1. barium titanium tin oxide (Ba2TiSnO6) (P4/mmm), -0.5% biaxial strain in the (001) plane: GGA-PBEsol cell parameter a 4.047 angstrom, c-axis lattice parameter 8.124 angstrom, ρ 6.704 g/cc, mean NN distance 2.162 angstrom, distance from tin to the closest atom in its first coordination shell 2.024 angstrom, longest Sn–neighbour distance in the first coordination sphere 2.109 angstrom
2. TiVMoC2 (R3m): GGA-PBE cell parameter a 3.026 angstrom, c-axis lattice parameter 21.23 angstrom, ρ 6.475 g/cc, mean NN distance 2.091 angstrom
3. D022 GaMn3 (I4/mmm): GGA-PBEsol cell parameter a 3.727 angstrom, c-axis lattice parameter 6.946 angstrom, ρ 8.073 g/cc, mean NN distance 2.547 angstrom, distance from manganese to the closest atom in its first coordination shell 2.547 angstrom, longest Mn–neighbour distance in the first coordination sphere 2.635 angstrom [measured: a = 3.901, c = 7.12 Å (D022), density 7184 kg/m³, or 7.184 g/cm³ (tetragonal, 300 K, from X-ray cell)]
4. CoOSZn (P3m1), +1.2% biaxial strain in the (0001) plane: GGA-PBEsol cell parameter a 3.480 angstrom, c-axis lattice parameter 5.656 angstrom, ρ 4.825 g/cc, mean NN distance 2.049 angstrom, distance from sulfur to the closest atom in its first coordination shell 2.233 angstrom, longest S–neighbour distance in the first coordination sphere 2.250 angstrom
5. mercury zinc sulfide (HgZn3S4) (P3m1): GGA-PBE cell parameter a 3.928 angstrom, c-axis lattice parameter 13.03 angstrom, ρ 5.009 g/cc, mean NN distance 2.382 angstrom
6. Zr5CN4 (C2/m), +1% biaxial strain in the (001) plane: GGA-PBEsol cell parameter a 10.85 angstrom, length of lattice vector b 3.270 angstrom, c-axis lattice parameter 7.905 angstrom, ρ 7.147 g/cc, mean NN distance 2.277 angstrom, distance from zirconium to the closest atom in its first coordination shell 2.265 angstrom
7. SiSn (P3m1), -1.5% biaxial strain in the (0001) plane: GGA-PBE cell parameter a 4.194 angstrom, c-axis lattice parameter 10.75 angstrom, ρ 4.465 g/cc, mean NN distance 2.570 angstrom, distance from silicon to the closest atom in its first coordination shell 2.507 angstrom, longest Si–neighbour distance in the first coordination sphere 2.640 angstrom
8. hafnium zirconium nitride (HfZr2N3) (C2/m), Immm order: GGA-PBEsol cell parameter a 5.547 angstrom, length of lattice vector b 9.637 angstrom, c-axis lattice parameter 3.202 angstrom, ρ 9.573 g/cc, mean NN distance 2.248 angstrom
9. Sb2SeTe2 (R3m): rev-vdW-DF2 cell parameter a 4.237 angstrom, c-axis lattice parameter 29.54 angstrom, ρ 6.266 g/cc, mean NN distance 2.978 angstrom
10. magnesium zinc oxide (MgZnO2) (P4/mmm), -1.6% uniaxial strain along [110]: GGA-PBE cell parameter a 3.025 angstrom, c-axis lattice parameter 4.312 angstrom, ρ 5.123 g/cc, mean NN distance 2.115 angstrom, distance from zinc to the closest atom in its first coordination shell 2.115 angstrom, longest Zn–neighbour distance in the first coordination sphere 2.162 angstrom
11. γ′-Fe2NNi2: GGA-PBE cell parameter a 3.754 angstrom, c-axis lattice parameter 3.800 angstrom, ρ 7.539 g/cc, mean NN distance 2.037 angstrom, distance from iron to the closest atom in its first coordination shell 1.900 angstrom, longest Fe–neighbour distance in the first coordination sphere 2.671 angstrom
12. NaPSeTe (P3m1): GGA-PBEsol cell parameter a 4.449 angstrom, c-axis lattice parameter 7.212 angstrom, ρ 3.499 g/cc, mean NN distance 2.564 angstrom, distance from tellurium to the closest atom in its first coordination shell 2.390 angstrom, longest Te–neighbour distance in the first coordination sphere 2.390 angstrom
13. tungsten molybdenum nitride (W2MoN3) (R32), R32 order with 67% unlike pairs: GGA-PBEsol cell parameter a 4.923 angstrom, c-axis lattice parameter 8.573 angstrom, ρ 14.00 g/cc, mean NN distance 2.169 angstrom
14. ZrHfSi2 (Pmmm): GGA-PBE cell parameter a 3.807 angstrom, length of lattice vector b 3.908 angstrom, c-axis lattice parameter 4.837 angstrom, ρ 7.521 g/cc, mean NN distance 2.728 angstrom
15. AgCu2Sn (Fm-3m): GGA-PBE cell parameter a 6.384 angstrom, ρ 9.030 g/cc, mean NN distance 2.764 angstrom, distance from tin to the closest atom in its first coordination shell 2.764 angstrom, longest Sn–neighbour distance in the first coordination sphere 2.764 angstrom
16. cadmium mercury zinc telluride (CdHgZn2Te4) (R3m), +2.25% biaxial strain in the (0001) plane: GGA-PBEsol cell parameter a 4.542 angstrom, c-axis lattice parameter 43.02 angstrom, ρ 6.185 g/cc, mean NN distance 2.707 angstrom, distance from cadmium to the closest atom in its first coordination shell 2.800 angstrom, longest Cd–neighbour distance in the first coordination sphere 2.812 angstrom